compound & symmetry & system & theory & remark & result \\
\hline
Cs$_{2}$HfI$_{4}$Br$_{2}$ & No. 12 & - & r2SCAN+rVV10 & - & volume 40.6 Å³ per atom \\
Ca5TeS4 & R-3m & - & r²SCAN & - & bulk modulus K 56 GPa \\
Sc$_{2}$Hf$_{6}$N$_{7}$(1 0 0) surface & No. 225 & - & RPBE & - & *CO adsorption energy ΔE from RPBE -3.07 eV \\
MnTi$_{3}$O$_{6}$ & No. 141 & - & r²SCAN & the magnetic order is undecided & net magnetic moment μ 0.00 μB/atom \\
CuAsO$_{3}$ & No. 148 & - & r2SCAN+D4 & - & crystal density 5.98 g/cm3; energy above the convex hull of competing phases 124 meV atom⁻¹ \\
Nb3I6F & Cmce & - & r2SCAN+rVV10 & - & bulk modulus K 15 GPa \\
Li$_{2}$Cu$_{8}$Mg$_{2}$As$_{4}$S$_{13}$ & No. 23 & - & r²SCAN & - & crystal density 3.83 g/cm3; energy above the convex hull of competing phases 43 meV atom⁻¹; cohesive energy 3.60 eV/atom \\
Mg$_{2}$ZnBeTe$_{4}$ & No. 31 & - & derived from a search for surface states (r2SCAN+rVV10) & may differ on a face or cut of like energy & surface-to-bulk band gap ratio (semilocal DFT) 95 % \\
Mg$_{8}$Hg$_{3}$SnTe$_{12}$ & No. 8 & - & HSEsol & - & volume 33.8 Å³ per atom \\
In5O5(OH)Cl4 & P21/m & - & optB86b-vdW & - & crystal density 4.68 g/cm3; energy above the convex hull of competing phases 19 meV atom⁻¹ \\
Pt2SnGe & Pmmn & - & r²SCAN & - & formation energy -0.52 eV/atom \\
CuTiRuO$_{6}$ & No. 102 & - & r²SCAN & - & crystal density 5.55 g/cm3; energy above the convex hull of competing phases 52 meV atom⁻¹; cohesive energy 5.19 eV/atom; total DOS at the Fermi energy 0.17 per eV per atom \\
CaFeMoSb$_{2}$(PO$_{4}$)$_{6}$ & No. 146 & - & r2SCAN+U & - & calculated band gap 1.27 eV \\
MnFeSi(30$\bar{3}$2) surface & No. 189 & - & r²SCAN & - & WF 4.32 eV \\
Ba16TiOsW6O40 & Cm & - & HSE & - & volume 15.4 Å³ per atom \\
Ni2Pt & P2/m & (001) surface, slab: large & r²SCAN & - & energy of oxygen adsorption with the regularized-restored SCAN (r²SCAN) functional 1.06 eV \\